amorphous indium-zinc oxide (1:2 In:Zn), Zn atom (bonded to 5 O at 1.98 to 2.39 Å), pristine structure from quench run 7 by r2SCAN with semicore states (remark: such values missed their lab check; a learned potential made the glass) → ⁶⁷Zn quadrupole coupling C_Q (eQV_zz/h) 36.5 MHz
clean β-Ga2O3(010) slab, ordered monolayer of the phosphonic acid C18H39O3P (R-PO(OH)2 → RPO3H* + H*, R = octadecyl, H* on a surface anion), 1.46 molecules/nm², 1 per cell by rev-vdW-DF2 (remark: this kind of calculation missed its lab check; protons moved, so the layer isn't quite the equation's product) → molecular layer thickness, taken as the vertical distance from the uncoated surface's top atom to the layer's top atom, H not counted 7.5 Å